Q: What does r2SCAN+rVV10 give for the reaction O-Zr(NMe2)3* → O-ZrH(NMe2)2* + MeN=CH2 (β-hydride elimination; following O-H* + Zr(NMe2)4 → O-Zr(NMe2)3* + HNMe2; the grafted Zr is bonded to two O of the surface) on hydroxylated m-ZrO2(-111) slab carrying 4.5 bridging OH groups per square nanometre (simulation box cross-sectional area: 1.33 nm2)?
A: The TS bond length of the new Zr-H bond is 1.95 Å, the TS bond length of the scissile C-H bond is 2.36 Å and the TS bond length of the scissile Zr-N bond is 2.46 Å.